DFT results

formula	symmetry	theory	average distance between I and its 2 nearest neighbours [Å]
HgIn2PbI4	C2/m	DFT (r2SCAN)	3.250